Within rev-vdW-DF2, the band of the Ta-O stretch of OH bonded to Hf and Ta (one mode per cell) at the reacting site after the step Ta-O-H* + HfCl4 → Ta-O-HfCl3* + HCl (earlier: TaCl5 binds at O-H and loses Cl as HCl, then H2O replaces the grafted group's Cl with OH, releasing HCl (four times)) on α-cristobalite SiO2(101) with a single-silanol density of 4.9 nm⁻² (1.6 nm² cell) (remark: such values missed their lab check in r2SCAN+rVV10; the product may have lower forms) is found to have a harmonic wavenumber of 472 cm-1.
Within r2SCAN+rVV10, the band of the bend of OH bonded to In and Zr (the lower in wavenumber of 2 such; one mode per cell) at the reacting site before the step O-ZrCl3* + H2O → O-ZrCl2(OH)* + HCl (earlier: ZrCl4 binds at O-H and loses Cl as HCl) on a-InGaZnO4 (6.9 OH/nm²) (1.2 nm² cell) (remark: such values missed their lab check in r2SCAN+rVV10; one small patch, and a learned potential made the glass; other bonds also changed, which the equation doesn't show) is found to have a harmonic wavenumber of 1015 cm-1 and a harmonic wavenumber with D in place of H of 737 cm-1.
The band of the umbrella of CH3 bonded to Pt (the higher in wavenumber of 2 such; one mode per cell) at the reacting site after the step Pt(MeCp)Me3 → C9H15Pt* + H* (Pt(MeCp)Me3 dissociates at a C-H bond of the ring's methyl) on Ru(0001) covered by a quarter monolayer of hcp-hollow O in a (2×2) structure (1.0 nm² cell) was studied in rev-vdW-DF2 (remark: such values missed their lab check in r2SCAN+rVV10; the product may have lower forms), where its harmonic wavenumber equals 1245 cm-1.
Within PBEsol, the band of the O-H stretch of OH bonded to two Hf (one mode per cell) at the reacting site before the step O-H* + HfCl4 → O-HfCl3* + HCl on a-HfO2 (6.7 OH/nm²) (1.2 nm² cell) (remark: such values missed their lab check in r2SCAN+rVV10; one small patch, and a learned potential made the glass) is found to have a harmonic wavenumber of 3693 cm-1.
The band of the bend of CH bonded to two C (mixed with the C-C stretch of CH bonded to two C; the highest in wavenumber of 7 such; one mode per cell) at the reacting site after the step Si-H* + CoCp2 → Si-C5H5* + CoH(C5H5) on H/Si(100)-(2×1) at 1 ML coverage (one H on each dimerized Si) (1.2 nm² cell) was studied in r2SCAN+rVV10 (remark: the product may have lower forms), where its harmonic wavenumber equals 1407 cm-1 and its harmonic wavenumber with D in place of H equals 1280 cm-1.
The band of the Al-O stretch of OH bonded to two Al (one mode per cell) at the reacting site after the step O-SiMe3* + AlMe3 → O-AlMe2* + SiMe4 (earlier: SiMe3(NMe2) binds at O-H and loses NMe2 as HNMe2) on hydroxylated α-Al2O3(0001), with 15.3 bridging OH per nm² (1.4 nm² cell) was studied in PBEsol (remark: such values missed their lab check in r2SCAN+rVV10; the product may have lower forms; less sure, as it couples to atoms that were held), where its harmonic wavenumber equals 661 cm-1.
The band of the bend of CH bonded to two C and Hf (mixed with the C-C stretch of CH bonded to two C and Hf; the 2nd highest in wavenumber of 5 such; 3 modes per cell) at the reacting site after the step N-H* + Hf(MeCp)2Me(OMe) → N-Hf(MeCp)2(OMe)* + CH4 on β-Si3N4(0001) surface terminated with 6.0 NH2 and 6.0 NH per nm² (1.5 nm² cell) was studied in r2SCAN+rVV10 (remark: such values missed their lab check in r2SCAN+rVV10; the product may have lower forms), where its harmonic wavenumber (intensity-weighted mean) equals 1260 cm-1 and its harmonic wavenumber with D in place of H equals 1044 cm-1.